Relaxed structures from a DFT study of a free-standing (210) film of 8 cation layers cut from antipolar orthorhombic (Pbca) HfO2; indexed on a 10.0 × 5.2 × 5.0 Å cell, with 3 H2O taken up on each face per 73 Å² cell

They can include metastable forms, forms that only their symmetry keeps from distorting, and reference structures, such as a clean host or a free molecule. Many lattices were held, and may come from another functional. Learned potentials proposed many of the starting structures, and made any amorphous part.

A film (12 H, 32 Hf and 70 O atoms), relaxed in r2SCAN+rVV10:
114
Lattice="5.0416 0 0 0 14.4336 0 0 0 31.9" pbc="T T F"
H 1.951 5.514 7.036
H 0.877 12.611 7.004
H 1.48 0.534 7.559
O 1.052 13.108 7.804
O 1.676 1.433 7.874
O 1.767 5.945 7.869
H 4.038 0.667 8.625
H 4.351 3.645 8.645
H 3.095 7.495 8.696
O 5.018 3.745 9.336
O 3.061 8.127 9.428
O 4.349 1.025 9.465
O 2.472 10.863 9.5
O 0.01 10.694 9.574
Hf 1.303 1.843 9.75
O 2.453 3.551 9.677
Hf 1.397 5.359 9.732
Hf 1.189 12.466 9.69
Hf 1.298 9.21 9.995
O 0.544 7.226 10.161
O 1.927 14.344 10.265
O 4.418 12.898 10.646
O 3.16 5.705 10.694
Hf 3.792 3.693 11.249
Hf 3.75 10.987 11.171
Hf 3.729 0.245 11.377
Hf 3.837 7.478 11.384
O 0.008 1.969 11.573
O 2.535 2 11.616
O 0.58 4.764 11.591
O 2.533 9.185 11.641
O 0.001 9.271 11.641
O 1.914 11.975 11.657
O 2.5 7.086 13.029
O 5.041 14.302 13.022
O 3.125 4.328 13.063
O 5.022 6.99 13.094
O 4.394 11.555 13.082
O 2.526 14.209 13.124
Hf 1.276 1.577 13.273
Hf 1.266 5.311 13.433
Hf 1.226 8.806 13.353
Hf 1.222 12.549 13.448
O 0.611 3.388 13.952
O 1.865 10.606 14.011
O 3.151 1.898 14.313
O 4.384 9.1 14.321
Hf 3.741 7.165 14.841
Hf 3.795 14.407 14.857
Hf 3.792 3.7 14.988
Hf 3.753 10.936 14.976
O 0.64 0.95 15.199
O 2.519 5.418 15.249
O 0.002 5.515 15.16
O 1.856 8.153 15.222
O 2.497 12.731 15.187
O 5.013 12.651 15.269
O 2.492 3.299 16.629
O 5.04 10.531 16.648
O 3.162 0.567 16.698
O 5.018 3.219 16.71
O 4.378 7.797 16.675
O 2.523 10.435 16.737
Hf 1.233 5.014 16.922
Hf 1.271 12.25 16.909
Hf 1.275 1.544 17.041
Hf 1.221 8.785 17.057
O 1.864 6.85 17.577
O 0.632 14.052 17.584
O 4.387 5.344 17.887
O 3.133 12.562 17.945
Hf 3.744 3.401 18.45
Hf 3.748 7.145 18.544
Hf 3.788 10.639 18.464
Hf 3.798 14.373 18.624
O 0.006 1.741 18.774
O 1.874 4.395 18.815
O 2.503 8.96 18.804
O 0.606 11.622 18.834
O 2.521 1.648 18.874
O 5.022 8.864 18.868
O 4.438 3.976 20.24
O 2.524 6.679 20.256
O 0.014 6.765 20.256
O 3.103 11.186 20.306
O 0.017 13.95 20.282
O 2.531 13.981 20.324
Hf 1.21 1.272 20.521
Hf 1.318 8.472 20.513
Hf 1.274 12.257 20.647
Hf 1.232 4.963 20.727
O 0.642 10.245 21.202
O 1.901 3.053 21.252
O 4.451 1.606 21.632
O 3.068 8.724 21.736
Hf 3.822 6.741 21.903
Hf 3.828 14.107 22.148
Hf 3.714 3.485 22.208
Hf 3.921 10.591 22.166
O 4.978 12.398 22.219
O 2.535 5.256 22.324
O 1.834 0.493 22.433
O 4.996 5.088 22.397
O 0.544 7.822 22.469
O 2.501 12.206 22.561
H 0.58 8.453 23.202
H 1.517 0.846 23.272
H 1.833 12.306 23.252
O 4.212 0.083 24.021
O 4.291 10.005 24.028
O 3.585 2.843 24.095
H 4.016 0.982 24.337
H 3.42 3.34 24.896
H 4.473 10.438 24.861

A film (12 H, 32 Hf and 70 O atoms), relaxed in r2SCAN+rVV10:
114
Lattice="5.0416 0 0 0 14.4336 0 0 0 32" pbc="T T F"
H 0.758 12.961 7.014
H 0.334 9.154 7.343
H 1.302 6.859 7.631
O 0.994 8.732 7.895
O 1.571 5.986 7.96
O 0.743 13.123 7.954
H 3.179 10.872 8.735
H 4.417 0.285 8.784
H 3.276 7.636 8.753
O 2.526 10.967 9.438
O 4.484 0.901 9.525
O 3.171 8.206 9.527
O 0.037 3.629 9.581
O 2.503 3.464 9.663
Hf 1.33 5.231 9.738
O 0.042 10.748 9.758
Hf 1.102 12.575 9.815
Hf 1.193 9.041 9.866
Hf 1.211 1.987 10.08
O 1.964 0 10.253
O 0.559 7.138 10.345
O 3.125 5.679 10.733
O 4.383 12.915 10.778
Hf 3.805 3.77 11.252
Hf 3.751 10.919 11.336
Hf 3.71 0.261 11.481
Hf 3.814 7.449 11.455
O 2.492 9.191 11.642
O 2.507 2.046 11.732
O 5.018 1.966 11.728
O 0.579 4.783 11.731
O 5.005 9.22 11.701
O 1.912 11.981 11.674
O 2.502 7.093 13.107
O 0.005 14.3 13.118
O 3.148 4.339 13.166
O 5.02 6.999 13.204
O 4.418 11.547 13.153
O 2.527 14.201 13.192
Hf 1.279 1.585 13.441
Hf 1.225 8.799 13.362
Hf 1.279 5.324 13.522
Hf 1.237 12.535 13.522
O 1.896 10.608 14.038
O 0.637 3.387 14.085
O 3.166 1.88 14.41
O 4.4 9.12 14.401
Hf 3.748 7.179 14.919
Hf 3.803 14.393 14.955
Hf 3.792 3.722 15.062
Hf 3.755 10.919 15.074
O 0.649 0.929 15.311
O 0.008 5.518 15.259
O 1.866 8.18 15.283
O 5.027 12.634 15.335
O 2.503 12.727 15.261
O 2.532 5.439 15.357
O 2.499 3.299 16.712
O 0.006 10.536 16.738
O 3.165 0.558 16.79
O 5.024 3.216 16.808
O 4.383 7.807 16.758
O 2.529 10.442 16.812
Hf 1.238 5.015 17.002
Hf 1.277 12.254 17.001
Hf 1.229 8.779 17.119
Hf 1.282 1.555 17.153
O 1.866 6.855 17.661
O 0.632 14.052 17.673
O 4.392 5.349 17.978
O 3.138 12.562 18.029
Hf 3.751 3.409 18.537
Hf 3.754 7.15 18.626
Hf 3.795 10.637 18.551
Hf 3.803 14.372 18.717
O 0.01 1.74 18.872
O 1.881 4.395 18.903
O 2.506 8.966 18.88
O 0.613 11.626 18.92
O 2.526 1.649 18.965
O 5.028 8.868 18.952
O 4.446 3.975 20.33
O 2.53 6.684 20.339
O 0.02 6.767 20.339
O 3.112 11.19 20.392
O 0.022 13.95 20.374
O 2.536 13.983 20.416
Hf 1.215 1.274 20.618
Hf 1.323 8.474 20.59
Hf 1.28 12.258 20.737
Hf 1.238 4.966 20.812
O 1.907 3.055 21.342
O 0.649 10.248 21.286
O 4.456 1.606 21.725
O 3.073 8.728 21.817
Hf 3.827 6.745 21.986
Hf 3.834 14.106 22.241
Hf 3.721 3.49 22.297
Hf 3.928 10.59 22.251
O 4.985 12.399 22.312
O 2.541 5.26 22.409
O 1.839 0.491 22.527
O 5.002 5.093 22.484
O 0.549 7.827 22.55
O 2.508 12.205 22.65
H 0.582 8.459 23.282
H 1.837 12.302 23.338
H 1.516 0.837 23.368
O 4.221 0.086 24.113
O 4.304 9.996 24.111
O 3.593 2.846 24.184
H 4.023 0.986 24.425
H 4.49 10.424 24.946
H 3.43 3.341 24.986

A film (12 H, 32 Hf and 70 O atoms), relaxed in r2SCAN+rVV10:
114
Lattice="5.0416 0 0 0 14.4336 0 0 0 31.7" pbc="T T F"
H 1.991 2.007 7.036
H 2.223 5.695 6.992
H 1.307 14.018 7.361
O 1.724 1.37 7.701
O 1.061 13.119 7.653
O 1.829 6.118 7.756
H 3.924 0.751 8.441
H 3.184 10.805 8.504
H 2.917 7.444 8.567
O 3.026 8.154 9.236
O 2.497 10.883 9.18
O 4.344 0.975 9.28
O 0.039 3.692 9.269
O 2.495 3.561 9.409
O 0.014 10.684 9.431
Hf 1.324 5.244 9.51
Hf 1.106 12.577 9.51
Hf 1.24 1.953 9.572
Hf 1.23 9.114 9.838
O 0.499 7.225 9.959
O 1.868 14.373 10.126
O 3.098 5.705 10.527
O 4.345 12.889 10.454
Hf 3.821 3.721 10.969
Hf 3.761 10.982 11.081
Hf 3.703 0.285 11.18
Hf 3.809 7.434 11.202
O 2.507 2.045 11.394
O 5.025 1.97 11.42
O 0.551 4.857 11.448
O 2.511 9.193 11.433
O 1.893 11.907 11.42
O 5.018 9.251 11.488
O 0.002 14.287 12.821
O 3.141 4.335 12.88
O 5.021 7.013 12.933
O 2.502 7.11 12.865
O 4.41 11.559 12.898
O 2.527 14.202 12.921
Hf 1.273 1.585 13.075
Hf 1.29 5.316 13.249
Hf 1.224 8.806 13.19
Hf 1.245 12.555 13.256
O 0.636 3.39 13.778
O 1.891 10.618 13.808
O 3.165 1.889 14.107
O 4.398 9.123 14.161
Hf 3.756 7.167 14.667
Hf 3.809 14.416 14.662
Hf 3.801 3.709 14.769
Hf 3.761 10.94 14.827
O 0.651 0.946 15.004
O 0.021 5.52 14.981
O 2.514 12.738 14.996
O 2.544 5.437 15.084
O 1.87 8.173 15.051
O 5.038 12.645 15.065
O 2.507 3.301 16.432
O 3.173 0.569 16.506
O 5.031 3.225 16.524
O 4.392 7.807 16.501
O 0.012 10.544 16.478
O 2.535 10.443 16.556
Hf 1.246 5.015 16.73
Hf 1.284 12.263 16.731
Hf 1.286 1.556 16.846
Hf 1.231 8.788 16.886
O 1.873 6.857 17.401
O 0.64 14.059 17.392
O 4.402 5.352 17.708
O 3.147 12.568 17.757
Hf 3.757 3.408 18.256
Hf 3.8 10.646 18.293
Hf 3.757 7.147 18.365
Hf 3.807 14.384 18.436
O 0.016 1.745 18.584
O 1.89 4.399 18.628
O 2.511 8.971 18.628
O 2.529 1.654 18.682
O 5.03 8.871 18.695
O 0.621 11.631 18.654
O 4.45 3.976 20.053
O 2.532 6.687 20.077
O 0.023 6.77 20.077
O 3.116 11.198 20.128
O 0.025 13.955 20.094
O 2.54 13.989 20.136
Hf 1.219 1.278 20.331
Hf 1.327 8.477 20.337
Hf 1.24 4.966 20.538
Hf 1.284 12.267 20.469
O 0.652 10.254 21.022
O 1.91 3.056 21.065
O 4.46 1.611 21.444
O 3.077 8.732 21.559
Hf 3.83 6.744 21.723
Hf 3.723 3.489 22.02
Hf 3.932 10.597 21.988
O 4.987 12.407 22.04
Hf 3.836 14.115 21.963
O 2.543 5.258 22.136
O 1.84 0.495 22.245
O 5.005 5.092 22.212
O 0.55 7.83 22.292
O 2.511 12.212 22.382
H 0.577 8.464 23.023
H 1.518 0.845 23.084
H 1.842 12.313 23.072
O 4.219 0.094 23.836
O 4.316 10.007 23.847
O 3.591 2.846 23.907
H 4.021 0.994 24.148
H 3.419 3.342 24.708
H 4.506 10.435 24.681
